First-principles data

Crystal	Space group	System	Functional	Remark	Result	experiment
Cd1 Sn1 Te3	R3m	uniaxial strain ∥ [1$\bar{1}$00]: +4.5%, transverse dimensions constant	DFT (PBE)	-	density of states within about 0.2 eV of the Fermi energy 0.514 states/eV per atom; strain energy E$_{s}$ 6.928 meV per atom; σ$_{uniaxial}$ (tensile > 0) 1.077 GPa	-
Co1 Ni3 Si4	Pm	-	optB88-vdW	-	density of states within about 0.2 eV of the Fermi energy 0.259 states/eV per atom	-
Nb1 S4 W1	-	isolated sheet, uniaxial ΔL/L$_{0}$ = -1% along the in-plane direction orthogonal to a shortest lattice vector	GFN1-xTB (tight binding)	-	density of states within about 0.2 eV of the Fermi energy 0.766 states/eV per atom; strain energy E$_{s}$ 0.519 meV per atom; uniaxial stress as force per unit width (positive for tension) -0.726 N/m	-
Mo1 Nb1 S1 Se3	P3m1	+1% biaxial strain parallel to (0001), zero out-of-plane strain	PBE+SOC	-	density of states within about 0.2 eV of the Fermi energy 0.459 states/eV per atom	-
MgCu2-type HfMo$_{2}$	-	-	r2SCAN meta-GGA	-	density of states within about 0.2 eV of the Fermi energy 0.485 states/eV per atom	-
GaSb (gallium antimonide)	P6/mmm	-	r2SCAN meta-GGA	-	density of states within about 0.2 eV of the Fermi energy 0.438 states/eV per atom; average v$_{F}$ 11.93 10⁵ m/s	-
Si4 Ti1 V1	Amm2	(010) plane strained biaxially by +1.2%	DFT (PBEsol)	doubtful: the k-mesh, or the interpolation on it, may be too coarse	density of states within about 0.2 eV of the Fermi energy 0.506 states/eV per atom	-
C2 Ta1 Zr1	R$\bar{3}$m	[0001] axis strained uniaxially by +1.2%	r2SCAN+rVV10	-	density of states within about 0.2 eV of the Fermi energy 0.267 states/eV per atom; average v$_{F}$ 7.768 10⁵ m/s	-
Co4 Hf1 Si4 Zr1	P4/mmm	uniaxial strain ∥ [110]: +3.6%, transverse dimensions constant	r2SCAN meta-GGA	-	density of states within about 0.2 eV of the Fermi energy 0.550 states/eV per atom; strain energy E$_{s}$ 18.26 meV per atom; σ$_{uniaxial}$ (tensile > 0) 11.70 GPa	-
Co3 Ge2 Si1 Zr3	P$\bar{6}$	-	DFT (PBEsol)	-	density of states within about 0.2 eV of the Fermi energy 0.707 states/eV per atom; near-E$_{F}$ spin polarization 5.50 %; maximum site-projected spin moment 0.204 Bohr magnetons	-
Cu1 In1	P$\bar{6}$m2	constrained to the AgIn lattice	r2SCAN meta-GGA	-	density of states within about 0.2 eV of the Fermi energy 0.328 states/eV per atom; average v$_{F}$ 10.55 10⁵ m/s	-
C1 Mn1 Y1	P4/nmm	-	DFT-LDA	-	density of states within about 0.2 eV of the Fermi energy 0.936 states/eV per atom	-
L12 Pt$_{3}$Ga	-	-	PBEsol+SOC	-	density of states within about 0.2 eV of the Fermi energy 0.630 states/eV per atom; average v$_{F}$ 3.227 10⁵ m/s	-
face-centered cubic magnesium metal	-	-	PBE+SOC	-	density of states within about 0.2 eV of the Fermi energy 0.462 states/eV per atom; average v$_{F}$ 11.55 10⁵ m/s; G$_{H}$ 16.86 GPa; polycrystalline Young's modulus (Hill) 43.84 GPa; second-order elastic constant C$_{11}$ 49.17 GPa; second-order elastic constant C$_{12}$ 30.14 GPa	Mg (P63/mmc): Young's modulus 44 GPa (tensile); Mg (hexagonal, P63/mmc): shear modulus 17.7 GPa
I1 In4 O4 P1	C2/m	-	r2SCAN meta-GGA	-	density of states within about 0.2 eV of the Fermi energy 0.260 states/eV per atom	-
Cu1 Mg1 Na4	I422	-	WC	-	density of states within about 0.2 eV of the Fermi energy 0.415 states/eV per atom	-
ordered Hf$_{0.6}$Zr$_{0.4}$N	R$\bar{3}$m	-	DFT (PBE)	-	density of states within about 0.2 eV of the Fermi energy 0.335 states/eV per atom	-
Ge1 Ni2 Si3 Zr2	Pm	-	DFT (PBE)	-	density of states within about 0.2 eV of the Fermi energy 0.571 states/eV per atom	-
RbAu3BrICl2	P4/mmm	-	r2SCAN meta-GGA	-	density of states within about 0.2 eV of the Fermi energy 0.205 states/eV per atom	-
Pb1 Se2 Zn1	R$\bar{3}$m	constrained to the PbCdSe$_{2}$ lattice	DFT-LDA	-	density of states within about 0.2 eV of the Fermi energy 0.052 states/eV per atom; second-order elastic constant C$_{11}$ 62.12 GPa; second-order elastic constant C$_{12}$ 43.28 GPa; second-order elastic constant C$_{13}$ 30.03 GPa; second-order elastic constant C$_{33}$ 80.04 GPa; second-order elastic constant C$_{44}$ 19.12 GPa	-
ordered GaP$_{0.5}$Sb$_{0.5}$	R$\bar{3}$m	-	rSCAN	-	density of states within about 0.2 eV of the Fermi energy 0.417 states/eV per atom; average v$_{F}$ 9.387 10⁵ m/s	-
cubic niobium mononitride	-	-	DFT (PBE)	doubtful	density of states within about 0.2 eV of the Fermi energy 0.457 states/eV per atom	-
Cl1 H1 O1 Ti1	Pmm2	-	DFT (PBEsol)	-	density of states within about 0.2 eV of the Fermi energy 0.420 states/eV per atom; average v$_{F}$ 2.231 10⁵ m/s; near-E$_{F}$ spin polarization -4.19 %; maximum site-projected spin moment 0.782 Bohr magnetons	-
Mo1 Pt1	P4/mmm	constrained to the CoPt lattice	DFT (PBEsol)	-	density of states within about 0.2 eV of the Fermi energy 1.088 states/eV per atom; average v$_{F}$ 4.283 10⁵ m/s	-